r2SCAN ΔSCF on r2SCAN+rVV10 geometries run on ruthenium (0001) bearing a complete H adlayer in the fcc positions, N atom (bonded to 2 C and Hf; N-C 1.45 Å, N-Hf 2.05 Å; one of 2 alike) of intact adsorbed Hf(NMe2)4, surface coverage 0.99 nm⁻² (remark: not checked against measurements; partly dissociated, with a bond stretched by over 18%; a bond of the surface opens) finished: initial-state part of the N 1s shift (relative to N bonded to 2 C and Hf in gaseous Hf(NMe2)4, after adding the adsorbate-free surface's work function) = 1.30 eV
r2SCAN ΔSCF on r2SCAN+rVV10 geometries run on clean (100) surface of TiN, N atom (bonded to 2 C and Si) of intact adsorbed SiH3(NiPr2), surface coverage 0.86 nm⁻² (remark: not checked against measurements) finished: initial-state part of the N 1s shift (relative to N bonded to 2 C and Si in gaseous SiH3(NiPr2), after adding the adsorbate-free surface's work function) = 0.48 eV